Calculated properties

compound; space group; case; functional; remark; result
Ga2VNb3C2; P3m1; -; DFT-r2SCAN; -; density of states within about 0.2 eV of the Fermi level 0.469 states/eV per atom
Pd5Rh; Cmmm; (010) surface plane, 11.6 Å film; r²SCAN+D3(BJ)-ATM; -; density of states within about 0.2 eV of the Fermi level 1.906 states/eV per atom
Ni2Ti6N; C2/m; (100) surface plane, 20.1 Å film; DFT-r2SCAN; -; density of states within about 0.2 eV of the Fermi level 0.974 states/eV per atom
W2NbS3Te3; Cm; -; r²SCAN+rVV10; -; density of states within about 0.2 eV of the Fermi level 0.369 states/eV per atom
InBa4O; -; slab cut parallel to the (001) plane, about 9 Å thick (on the ordered crystal's own axes), with Sr for the outermost Ba; rev-vdW-DF2; -; density of states within about 0.2 eV of the Fermi level 0.968 states/eV per atom
PdIr2Fe; R3m; (11-20) surface plane, 8.1 Å film; DFT-HSE06; -; "density of states within about 0.2 eV of the Fermi level 0.523 states/eV per atom; spin polarisation near the Fermi level 17.98 %; largest spin moment on one atom 3.386 μB"
AlAg4; I4/m; (110) surface plane, 9.0 Å film; DFT-PBEsol; doubtful; density of states within about 0.2 eV of the Fermi level 0.315 states/eV per atom
Ir5W4Mg; P4/mmm; (110) surface plane, 3.9 Å film; HISS; -; density of states within about 0.2 eV of the Fermi level 0.718 states/eV per atom
Ti2HfGe2; P4/mbm; -; DFT-HSE06; -; density of states within about 0.2 eV of the Fermi level 0.547 states/eV per atom
Ti3TaIn2C2; P3m1; -; DFT-r2SCAN; -; density of states within about 0.2 eV of the Fermi level 0.363 states/eV per atom
Cu3Rh; I4/mmm; (100) surface plane, 3.7 Å film; DFT-PBEsol; -; density of states within about 0.2 eV of the Fermi level 0.862 states/eV per atom
NiAs-type ScTe; P63/mmc; (11-20) surface, 18.2 Å film; DFT-PBEsol; -; density of states within about 0.2 eV of the Fermi level 0.798 states/eV per atom
AlCu3Ag2; P2/m; (110) surface plane, 9.4 Å film; DFT-HSE06; -; density of states within about 0.2 eV of the Fermi level 0.266 states/eV per atom
Zn2AuMg; I-4m2; (100) surface plane, 12.2 Å film; AM05; -; density of states within about 0.2 eV of the Fermi level 0.263 states/eV per atom
Ga2Pd4LaCa; P-6m2; (11-20) surface plane, 4.4 Å film; DFT-HSE06; -; density of states within about 0.2 eV of the Fermi level 0.476 states/eV per atom
TiZrN; C2/m; (010) surface plane, 9.5 Å film; r²SCAN+rVV10; -; density of states within about 0.2 eV of the Fermi level 0.821 states/eV per atom
NiPdCo; C2/m; (100) surface plane, 5.3 Å film; LDA+SOC; -; "density of states within about 0.2 eV of the Fermi level 1.271 states/eV per atom; largest spin moment on one atom 1.790 μB; largest orbital moment on one atom, in size 0.086 μB"
ScCaB4; P6/mmm; -; DFT (LDA); -; density of states within about 0.2 eV of the Fermi level 0.232 states/eV per atom
Cu2V; P6/mmm; -; OFR2; -; "density of states within about 0.2 eV of the Fermi level 0.388 states/eV per atom; mean Fermi velocity 3.775 10⁵ m/s"
BiAgAuSe3; P2_1/m; (010) surface plane, 6.1 Å film; DFT-PBEsol; -; density of states within about 0.2 eV of the Fermi level 0.196 states/eV per atom
L12 PtFe3; Pm-3m; (311) surface plane, 4.4 Å film; r²SCAN+rVV10; -; "density of states within about 0.2 eV of the Fermi level 0.733 states/eV per atom; spin polarisation near the Fermi level -63.55 %; largest spin moment on one atom 3.290 μB"
InZn2La2; P4/mbm; (100) surface plane, 10.8 Å film; N12; -; density of states within about 0.2 eV of the Fermi level 0.980 states/eV per atom
Al8Au; I4/mmm; -; DFT-PBEsol; -; density of states within about 0.2 eV of the Fermi level 0.335 states/eV per atom
Ga2ZnBa8; C2/m; (110) surface plane, 11.0 Å film; DFT-PBEsol; -; density of states within about 0.2 eV of the Fermi level 1.198 states/eV per atom